According to r2SCAN, Na4Sn2Si3O12 (R-3c) has a mean net atomic charge of Na from Bader analysis of 0.89 e, a mean net atomic charge of Sn from Bader analysis of 2.70 e, a mean net atomic charge of Si from Bader analysis of 3.32 e and a mean net atomic charge of O from Bader analysis of -1.58 e.